DFT results

When Bi_Si in ordered MgGe0.5Si0.5N2 (Pc, No. 7) (1 in every 4 substituted) is calculated with r2SCAN, the total spin magnetic moment of the cell is 1 μ_B and the largest local magnetic moment (spin contribution) is 0.239 μ_B.
We ran revPBE on neutral V_H (site 1 of 2) in H2LiN (C2, No. 5) (32-atom host supercell) and found that its total spin magnetic moment of the cell is 1 μ_B and its largest local magnetic moment (spin contribution) is 0.822 μ_B.
We ran r2SCAN on neutral Ti_i in ordered Zr0.25Ti0.75O2 (C222, No. 21) (36-atom host supercell) and found that its total spin magnetic moment of the cell is 2 μ_B and its largest local magnetic moment (spin contribution) is 0.433 μ_B.
When neutral Te_As in a sheet of As2Te3 (30-atom host supercell) is calculated with r2SCAN, the total spin magnetic moment of the cell is 1 μ_B and the largest local magnetic moment (spin contribution) is 0.291 μ_B.
When P_Si (site 6 of 9) in ordered Ge0.25Si0.75 (P3m1, No. 156) (11.1% P doping) is calculated with LDA (remark: doubtful), the total spin magnetic moment of the cell is 0.131 μ_B and the largest local magnetic moment (spin contribution) is 0.055 μ_B.
We ran PBE+D3(BJ) on neutral V_Si (site 1 of 2) in ordered Ge0.5Si2.5N4 (I-4, No. 82) (28-atom host supercell) and found that its total spin magnetic moment of the cell is 4 μ_B and its largest local magnetic moment (spin contribution) is 0.470 μ_B.
When Ni_Pt in PtRh (R-3m, No. 166) (12.5% Ni doping) is calculated with PBEsol (remark: doubtful), the total spin magnetic moment of the cell is 1.258 μ_B and the largest local magnetic moment (spin contribution) is 0.591 μ_B.
We ran r2SCAN on neutral Zn_Sn in normal spinel O4SnZn2 (28-atom host supercell) (remark: doubtful: the moment doesn't fit the electron count, so bands are partly filled on this k-mesh) and found that its total spin magnetic moment of the cell is 1.171 μ_B and its largest local magnetic moment (spin contribution) is 0.136 μ_B.
When Ag substituting for Zn (site 2 of 3) in CdZn3O4 (Pm) (under -1.5% of biaxial strain in the (001) plane (on the ordered crystal's own axes), 1 in 12) is calculated with r2SCAN, the total spin magnetic moment of the cell is 1 μ_B and the largest local magnetic moment (spin contribution) is 0.305 μ_B.
When S_N in CCl2N2Sr2 (C2/m, No. 12) (25% S doping) is calculated with PBE, the total spin magnetic moment of the cell is 1 μ_B and the largest local magnetic moment (spin contribution) is 0.390 μ_B.
We ran rev-vdW-DF2+U on a neutral Cl vacancy in RbNiCl3 (P63/mmc) (30-atom cell) and found that its total spin magnetic moment of the cell is 11 μ_B and its largest local magnetic moment (spin contribution) is 1.706 μ_B.
We ran LDA on Ga substituting for Ge in KAlGeO4 (P31c) (1 in 6) and found that its total spin magnetic moment of the cell is 1 μ_B and its largest local magnetic moment (spin contribution) is 0.195 μ_B.